First-principles data

bare (100) face of TiN, N atom (bonded to 2 H and C, and to Ti of the surface) of intact adsorbed aniline, coverage 0.86 per nm²; RPBE ΔSCF on r2SCAN+rVV10 geometries (remark: not checked against measurements); core-level N 1s binding-energy shift (relative to N bonded to 2 H and C in gaseous aniline, after adding the adsorbate-free surface's work function): -1.48 eV
(101) face of alpha-cristobalite (SiO₂) bearing 4.9 silicon-bonded CH₃ groups per square nanometer, N atom (in C2H6N; bonded to 2 C, and to Si of the surface) of reacted Sn(NMe2)4 (split into C7H21N3Sn (with CH3 from the slab, with no bond to the surface) and C2H6N (on Si)), coverage 0.61 per nm²; PBEsol ΔSCF on r2SCAN+rVV10 geometries (remark: not checked against measurements; other products may be lower); N 1s core-level shift relative to N bonded to 2 C and Sn in gas-phase Sn(NMe2)4: -0.33 eV
m-zirconia, Ge_Zr–N_O complex, charge -1, on the O site with 4 Zr at 2.15 to 2.27 Å, atom: N with 1 Ge at 1.87 Å and 3 Zr at 2.23 to 2.42 Å, part of the defect; PBEsol ΔSCF on r2SCAN geometries (remark: such values missed their lab check); N 1s BE shift referenced to the nitrogen-on-oxygen defect with charge -1: 0.68 eV
Al₂O₃/Al₀.₂₅Ga₀.₇₅N(0001) interface, N atom (bonded to 2 Al at 1.88 to 1.90 Å and 2 Ga at 1.95 to 1.98 Å; 1.0 Å into the Al0.25Ga0.75N from the interface at the N face (000-1) of Al0.25Ga0.75N) in a stack; HSE06 ΔSCF (remark: atoms' shifts narrowly missed their lab check; one small model of the interface; the glass has partly ordered); core-level shift (CLS) of N 1s from its mean binding energy at interior sites of the Al₀.₂₅Ga₀.₇₅N: -0.10 eV
beta-Si3N4 (space group P63/m), C on N's site next to C on N's site, charge 0, on the N site with 3 Si at 1.73 Å, atom: N with 3 Si at 1.70 to 1.72 Å, 2.8 Å from the defect; HSE06 ΔSCF on r2SCAN geometries (remark: such values missed their lab check); N 1s BE shift referenced to the same crystallographic site in the pristine host: -0.33 eV; N 1s core-level binding energy shift relative to the average over N sites in the perfect crystal: -0.23 eV
4H-silicon carbide, Nᵢ–Nᵢ complex, 4H polytype, charge 0, on the C site with 4 Si at 1.89 Å, atom: N with 2 C at 1.46 to 1.53 Å and 1 Si at 1.65 Å, part of the defect; HSE06 ΔSCF on r2SCAN geometries (remark: such values missed their lab check); N 1s BE shift referenced to the nitrogen-on-carbon defect with charge +1: -1.52 eV
wurtzite gallium nitride, Ge_Ga–v_Ga complex, charge -2, atom: N with 3 Ga at 1.84 to 1.85 Å, 2.1 Å from the defect; PBEsol ΔSCF on r2SCAN geometries (remark: such values missed their lab check); N 1s XPS chemical shift relative to the defect-free host: -2.10 eV
clean monoclinic HfO₂(1̄11) slab, N atom (bonded to 2 C and Hf, and to Hf of the surface; N-C 1.46 to 1.48 Å, N-Hf 2.34 Å, N-surface Hf 2.38 Å) of intact adsorbed HfCp(NMe2)3, coverage 0.76 per nm²; r2SCAN ΔSCF on r2SCAN+rVV10 geometries (remark: not checked against measurements); ΔBE(N 1s) vs. N bonded to 2 C and 1 Hf in HfCp(NMe2)3(g): 0.56 eV; N 1s core-level shift in the initial-state approximation, referenced to N bonded to 2 C and Hf in gaseous tris(dimethylamido)cyclopentadienylhafnium: 1.64 eV; core-hole screening contribution to the N 1s BE shift (referenced to N with 2 C and one Hf as bonded neighbors in HfCp(NMe2)3 vapor): -1.08 eV
c-indium oxide, N_O–v_O complex, charge +1, atom: N with 4 In at 2.10 to 2.23 Å, part of the defect; r2SCAN ΔSCF (remark: such values missed their lab check); N 1s BE shift referenced to the nitrogen-on-oxygen defect with charge -1: 1.35 eV; initial-state contribution to the N 1s core-level shift relative to substitutional N on the O site in charge state -1: 1.45 eV; N 1s XPS shift due to final-state effects (referenced to nitrogen substituting for oxygen in the -1 charge state): -0.10 eV
p(2×2)-O/Ir(111) (0.25 ML, fcc hollow), N atom (bonded to 2 C and Ti, and to Ir of the surface; one of 2 alike) of intact adsorbed Ti(NMe2)4, coverage 0.98 per nm²; PBEsol ΔSCF on r2SCAN+rVV10 geometries (remark: not checked against measurements; partly dissociated, with a bond stretched by over 18%); N 1s BE shift vs. N bonded to 2 C and Ti in Ti(NMe2)4(g) (adsorbate-free surface WF added): 0.68 eV
h-BN on monolayer MoS2, N atom (bonded to 3 B at 1.44 Å; 1.8 Å into the h-BN from the interface) in a stack; r2SCAN ΔSCF on HSE06+D3(BJ) geometries (remark: atoms' shifts narrowly missed their lab check; one small model of the interface); core-level N 1s binding-energy shift (relative to the mean line inside the h-BN): -0.08 eV
zinc-blende BN, copper substitutional on boron, charge -2, atom: N with 3 B at 1.48 Å and 1 Cu at 1.83 Å, 1.8 Å from the defect; HSE06 ΔSCF on r2SCAN geometries (remark: such values missed their lab check); N 1s XPS chemical shift relative to the defect-free host: -2.89 eV
pseudomorphic Al0.25Ga0.75N on GaN(0001), N atom (bonded to 1 H at 1.00 Å, 1 Al at 1.91 Å and 2 Ga at 1.97 Å; bonded to the added H; 6.4 Å into the Al0.25Ga0.75N from the interface at the Ga face (0001) of GaN) at interstitial H (charge +1; 5.4 Å into the Al0.25Ga0.75N from the interface at the Ga face (0001) of GaN) in a stack; PBEsol ΔSCF on HSE06 geometries (remark: atoms' shifts narrowly missed their lab check; one small model of the interface; the alloy is an ordered stand-in); XPS binding-energy shift of N 1s from the same atom's defect-free value: 1.12 eV; N 1s core-level shift in the initial-state approximation, with respect to the same atom in the absence of the defect: 0.74 eV; final-state contribution to the N 1s core-level shift relative to the same atom without the defect: 0.38 eV
Si3N4 on the polar faces of Al0.25Ga0.75N, N atom (bonded to 3 Si at 1.73 to 1.80 Å; 1.8 Å from the defect's centre; 1.7 Å into the amorphous Si3N4 from the interface at the N face (000-1) of Al0.25Ga0.75N) at a Si dangling bond (backed by three N) (charge +1; 0.6 Å into the amorphous Si3N4 from the interface at the N face (000-1) of Al0.25Ga0.75N) in a stack; r2SCAN ΔSCF on HSE06 geometries (remark: atoms' shifts narrowly missed their lab check; one small model of the interface); XPS binding-energy shift of N 1s from the same atom's defect-free value: 0.60 eV
Mo(110) surface with a 1/2 ML (2×1) oxygen overlayer in threefold sites, N atom (in C6H18N3Ti; bonded to 2 C and Ti, and to Mo of the surface) of the adsorbed product of the step Ti(NMe2)4 → Ti(NMe2)3* + NMe2*, coverage 0.89 per nm²; PBEsol ΔSCF on r2SCAN+rVV10 geometries (remark: not checked against measurements; the product may have lower forms); N 1s BE shift vs. N bonded to 2 C and Ti in Ti(NMe2)4(g) (adsorbate-free surface WF added): 0.50 eV
clean W(110), N atom (bonded to 3 C, and to W of the surface; one of 2 alike) of intact adsorbed 1,3-dimethylimidazol-2-ylidene, coverage 0.88 per nm²; RPBE ΔSCF on r2SCAN+rVV10 geometries (remark: not checked against measurements); core-level N 1s binding-energy shift (relative to N bonded to 3 C in gaseous IMe, after adding the adsorbate-free surface's work function): -0.84 eV
1 ML H(fcc)/Ru(0001), N atom (bonded to H, 2 C and Zr) of intact adsorbed Zr(NMe2)4, coverage 0.99 per nm²; r2SCAN ΔSCF on r2SCAN+rVV10 geometries (remark: not checked against measurements; partly dissociated, with a bond stretched by over 18%; a bond of the surface opens); N 1s binding energy shift relative to N bonded to 2 C and Zr in gas-phase Zr(NMe2)4, with the work function of the adsorbate-free surface added: 1.36 eV; initial-state part of the N 1s shift (relative to N bonded to 2 C and Zr in gaseous Zr(NMe2)4, after adding the adsorbate-free surface's work function): 2.58 eV; final-state (screening) part of the N 1s shift (relative to N bonded to 2 C and Zr in gaseous Zr(NMe2)4, after adding the adsorbate-free surface's work function): -1.22 eV
Si4O5N2 on Si(001), N atom (bonded to 1 B at 1.53 Å and 2 Si at 1.70 to 1.72 Å; bonded to the added B; 2.1 Å into the amorphous Si4O5N2 from the interface) at a Si dangling bond (backed by two N and one O) with B in place of the Si (charge 0; 1.6 Å into the amorphous Si4O5N2 from the interface) in a stack; r2SCAN ΔSCF on HSE06 geometries (remark: atoms' shifts narrowly missed their lab check; one small model of the interface); XPS binding-energy shift of N 1s from the same atom's defect-free value: -0.05 eV
clean Cu(111), N atom (bonded to 2 C and Si, and to Cu of the surface) of intact adsorbed SiMe3(NMe2), coverage 1.14 per nm²; r2SCAN ΔSCF on r2SCAN+rVV10 geometries (remark: not checked against measurements; the hole is probably overscreened in this small cell); N 1s core-level shift vs. N bound to 2 C and Si in gas-phase DMATMS after adding the work function of the adsorbate-free surface: 0.12 eV; core-hole screening contribution to the N 1s BE shift with respect to N bonded to 2 C and one Si in the free Me3SiNMe2 molecule, with the pre-adsorption work function added: -2.31 eV
Si₃N₄/GaN system (polar GaN orientations), N atom (bonded to 3 Si at 1.72 to 1.80 Å; 3.0 Å from the defect's centre; 4.2 Å into the amorphous Si3N4 from the interface at the Ga face (0001) of GaN) at an N vacancy (charge -1; 5.1 Å into the amorphous Si3N4 from the interface at the Ga face (0001) of GaN) in a stack; HSE06 ΔSCF (remark: atoms' shifts narrowly missed their lab check; one small model of the interface; includes a wider rearrangement of the stack); XPS binding-energy shift of N 1s from the same atom's defect-free value: -0.94 eV
SiO₂ on the Si₃N₄ substrate, N atom (bonded to 3 Si at 1.69 to 1.75 Å; 2.7 Å from the defect's centre; 6.5 Å into the amorphous Si3N4 from the interface) at an N vacancy (charge -2; spin moment 1 μB; 4.6 Å into the amorphous Si3N4 from the interface) in a stack; HSE06 ΔSCF (remark: atoms' shifts narrowly missed their lab check; one small model of the interface; the mean of any spin-split line; atoms move off their sites); XPS binding-energy shift of N 1s from the same atom's defect-free value: -1.05 eV
bare Al(111), N atom (bonded to 2 H, and to 2 Al of the surface) of intact adsorbed NH2, coverage 0.91 per nm²; PBEsol ΔSCF on r2SCAN+rVV10 geometries (remark: not checked against measurements); ΔEB(N 1s) relative to N bound to 3 H in NH₃(g), with the adsorbate-free work function φ added to the Fermi-referenced EB: -2.62 eV
monoclinic gallium oxide, F_O–N_O complex, charge 0, on the O site with 3 Ga at 1.84 to 1.94 Å and the O site with 4 Ga at 1.87 to 2.07 Å, atom: N with 4 Ga at 1.88 to 1.97 Å, part of the defect; PBEsol ΔSCF on r2SCAN geometries (remark: such values missed their lab check); N 1s BE shift referenced to the nitrogen-on-oxygen defect with charge -1: 0.72 eV
clean Rh(111), N atom (bonded to 2 C and Si, and to Rh of the surface) of intact adsorbed SiMe3(NMe2), coverage 1.01 per nm²; RPBE ΔSCF on r2SCAN+rVV10 geometries (remark: not checked against measurements); N 1s core-level shift vs. N bound to 2 C and Si in gas-phase DMATMS after adding the work function of the adsorbate-free surface: 0.53 eV